DFT results

We ran PBEsol on HSE06 geometries on a complex of Sn substituting for Ga and Mn substituting for Ga (Sn_Ga–Mn_Ga) in wurtzite GaN (space group P63mc, No. 186) (charge +1, spin 2, about C1 symmetry, nucleus: Ga with 4 N at 1.94 to 1.95 Å, 3.11 Å from the atom with the most spin) (remark: the isotropic part lacks core polarization) and found that its isotropic ⁶⁹Ga hyperfine coupling a is 18.3 MHz and its axial ⁶⁹Ga hyperfine coupling b (A∥ = a + 2b) is 1.11 MHz.
We ran HSE06 on a complex of N substituting for As and a Ga antisite on the As site (N_As–Ga_As) in zinc-blende GaAs (charge 0, spin 1, about Cs symmetry, nucleus: Ga with 4 Ga at 2.44 to 2.59 Å, part of the defect and with the most spin) (remark: the ground state is unsure; the isotropic part lacks core polarization) and found that its isotropic ⁶⁹Ga hyperfine coupling a is -86.1 MHz and its axial ⁶⁹Ga hyperfine coupling b (A∥ = a + 2b) is -41.2 MHz.
When Hg substituting for Ga (Hg_Ga) in β-Ga2O3 (space group C2/m, No. 12) (charge +1, spin 1, on the Ga site with 6 O at a mean 2.00 Å, about Cs symmetry, nucleus: Ga with 6 O at 1.92 to 2.08 Å, 3.14 Å from the atom with the most spin, mean of 2 alike) is calculated with r2SCAN on HSE06 geometries (remark: the isotropic part lacks core polarization; in a test radical the isotropic part was over 25% off the all-electron value), the isotropic ⁶⁹Ga hyperfine coupling a is -24.6 MHz and the axial ⁶⁹Ga hyperfine coupling b (A∥ = a + 2b) is 0.26 MHz.
We ran HSE06 on Cd on Ga's site next to O on P's site in zinc-blende GaP (space group F-43m) (charge -1, spin 1/2, about C3v symmetry, nucleus: Ga with 1 O at 2.05 Å and 3 P at 2.38 to 2.40 Å, with the most spin, mean of 3 alike) (remark: this charge is never the stable one; probably depends on the cell's size; the isotropic part lacks core polarization) and found that its isotropic ⁶⁹Ga hyperfine coupling a is 651 MHz and its axial ⁶⁹Ga hyperfine coupling b (A∥ = a + 2b) is 18.0 MHz.
We ran PBEsol on HSE06 geometries on Ga on Zr's site next to a vacancy of O in monoclinic ZrO2 (space group P21/c) (charge -2, spin 1/2, on the O site with 3 Zr at a mean 2.09 Å, about C1 symmetry, nucleus: Ga with 2 O at 1.93 to 2.14 Å, part of the defect, 2.99 Å from the atom with the most spin) (remark: the isotropic part lacks core polarization) and found that its isotropic ⁶⁹Ga hyperfine coupling a is -88.0 MHz and its axial ⁶⁹Ga hyperfine coupling b (A∥ = a + 2b) is 12.0 MHz.
When a complex of a missing Zn atom and W substituting for In (v_Zn–W_In) in InGaZnO4 (space group P2/m, No. 10) (Ga and Zn ordered in rows, charge 0, spin 1/2, on the In site with 6 O at a mean 2.19 Å, about C1 symmetry, nucleus: Ga with 5 O at 1.86 to 2.04 Å, 3.15 Å from the atom with the most spin) is calculated with PBEsol on HSE06 geometries (remark: sensitive to the k-mesh; the isotropic part lacks core polarization), the isotropic ⁶⁹Ga hyperfine coupling a is 205 MHz and the axial ⁶⁹Ga hyperfine coupling b (A∥ = a + 2b) is 2.21 MHz.
When a complex of a S substitutional and a Ga substitutional (S_Si–Ga_Si) in diamond cubic Si (charge 0, spin 1/2, about C3v symmetry, nucleus: Ga with 3 Si at 2.38 Å and 1 S at 2.59 Å, part of the defect, 4.0 Å from the atom with the most spin) is calculated with r2SCAN on HSE06 geometries (remark: probably depends on the cell's size; the isotropic part lacks core polarization; in a test radical the isotropic part was over 25% off the all-electron value), the isotropic ⁶⁹Ga hyperfine coupling a is 9.17 MHz and the axial ⁶⁹Ga hyperfine coupling b (A∥ = a + 2b) is 4.81 MHz.